First-principles data

boron subphosphide (space group R3̄m)
functional: DFT (r2SCAN)
pressure coefficient dν/dP of the highest optical mode at Γ: 6.24 cm⁻¹ per GPa
mode Grüneisen parameter of the highest-frequency zone-center phonon: 1.21
dω/dP of the highest Raman-active mode: 6.24 cm⁻¹ per GPa
lowest Grüneisen coefficient of Brillouin-zone-centre vibrations with frequencies exceeding 50 cm⁻¹: -0.09
bulk modulus from hydrostatic compression: 207 GPa
frequency of the highest optical mode at q = 0 neglecting LO–TO splitting: 1061 cm^-1